(101̄1)-oriented Zn₂LaAs₂ surface [P3̄m1], 9.7 Å film by HSE06 (remark: doubtful: it includes the strain energy of another functional's geometry) -> surface energy 0.49 J/m²
NiSi₂ [I4/mmm], neutral Ni-site vacancy (V_{Ni}), under -0.75% of biaxial strain in the (001) plane, 24-atom cell, Ni-rich by PBEsol -> defect formation energy 2.38 eV
ZnSc₂ [I4/mmm] by PBEsol -> volume per atom 20.1 Å3/atom
IrBa₄S₆ [R3̄c] by PBEsol (remark: doubtful: the average over energy may be far from the value at the Fermi level itself, and can even change the other way) -> electronic density of states near the Fermi level (within about 0.4 eV) 0.555 states/eV per atom